First-principles data

At the r2SCAN meta-GGA level, a neutral Sn vacancy (site 1 of 2) in SnSi5 [P3m1] (36-atom cell) shows a density of states within about 0.4 eV of the Fermi level of 0.156 states/eV per atom. At the DFT (PBEsol) level, WSb₂S [C2/m] shows an elastic Debye temperature of 225.9 K. At the DFT (PBEsol) level, a (001) film of Sr2TcO4 (about 13 Å thick, with Pb for the outermost Sr) shows a density of states within about 0.2 eV of the Fermi level of 0.350 states/eV per atom. At the HSE06 hybrid DFT level, a substitutional arsenic impurity at the tellurium site (next to 2 Bi, 3 K and 1 Sc) in K₂ScBiTe₄ [P2/m] (1 of 16 replaced) (remark: doubtful: it includes the strain energy of another functional's geometry) shows a substitution energy of 1.86 eV. According to r²SCAN-L, SrAuZn2Ge [Fmm2] has a density of states within about 0.4 eV of the Fermi level of 0.309 states/eV per atom. According to AM05, SrCaNb₂O₆ [I4̄2m] has a density of states within about 0.4 eV of the Fermi level of 0.286 states/eV per atom. At the DFT-LDA level, a (1 0 0)-oriented surface of Sc₂In₃ [P4/m] (10.6 Å thick film) shows a density of states within about 0.2 eV of the Fermi level of 0.974 states/eV per atom. At the PET-MAD-S 1.6 (machine-learned potential) level, Rh₇Pt₂ [P3̄1m] shows a lowest optical phonon at the zone centre (negative if imaginary) of 86.86 cm⁻¹. According to SevenNet-l3i5 (machine-learned potential), Pt₆Zn₂PbSb₃ [Pm] has a shear modulus (Hill average) of 25.28 GPa, a Young's modulus (Hill average) of 70.00 GPa, a highest zone-centre vibration of the computed cell of 192.4 cm⁻¹, an energy of mixing from Pt3ZnSb2 and Pt3ZnPb2 in the Cmcm structure of 4.879 meV/atom, a Poisson's ratio (Hill average) of 0.385 and a longitudinal speed of sound in a polycrystal of 3.257 km/s. At the vdW-DF3-opt2 level, a (1 0 1)-oriented surface of PdAuIn₄ [P4/mmm] (3.7 Å thick film) (remark: doubtful: it includes the strain energy of another functional's geometry) shows a surface energy of 0.72 J/m2. According to MACE-MPA-0 (machine-learned potential), a (112̄0)-oriented surface of Sc₄RhInGa₂ [R3̄m] (11.8 Å thick film) has a surface energy of 1.02 J/m2. At the HISS level, ZrSiGe [Pm] shows a volume of 17.2 Å³/atom. According to r2SCAN meta-GGA, Ga6AlInAs7Sb [Cm] has a hole mass (harmonic mean over directions) of 0.137 m_e and an energy of mixing from Ga6Al2As7Sb and Ga6In2As7Sb in the Cm structure of 2.316 meV/atom. According to DFT (PBEsol), ScHf₂Zr₃N₆ [C2/m] has a density of states within about 0.4 eV of the Fermi level of 0.278 states/eV per atom, a shear modulus (Hill average) of 166.2 GPa, a Young's modulus (Hill average) of 412.3 GPa, a Poisson's ratio (Hill average) of 0.241, a longitudinal speed of sound in a polycrystal of 7.307 km/s and a transverse speed of sound in a polycrystal of 4.271 km/s. At the DFT-LDA level, the (11-20) surface of CsICl6 [R-3m] (20.0 Å film) shows a calculated smallest direct gap of 1.621 eV. At the r²SCAN+D3(BJ) level, a substitutional aluminum impurity at the niobium site (site 3 of 3) in 4H-NbSe₂ [P6̄m2] (1 of 12 replaced) shows a density of states within about 0.4 eV of the Fermi level of 0.671 states/eV per atom.